bare Ru(0001) as against amorphous SiO2 with 4.1 × 10¹⁴ OH/cm², initial uptake of tricarbonyl(2,3-dimethylbutadiene)ruthenium after the inhibitor trimethoxy(propyl)silane (100 Pa; a full layer wherever it stays), precursor at 10 Pa by transition-state theory on optB88-vdW//r²SCAN+rVV10 (no better than guessing on published processes) (remark: r2SCAN+rVV10 missed its lab check on sticking probabilities; first steps on ideal surfaces, not a film's selectivity; one patch of a glass that a learned potential made; the slab has a lower form; this approach missed its lab check on selectivity; uptake on Ru(0001) may be too high) → log10 of the uptake rate on Ru(0001) over that on SiO2 (250 °C) 3.8, log10 of the uptake rate on Ru(0001) over that on SiO2 (350 °C) 3.3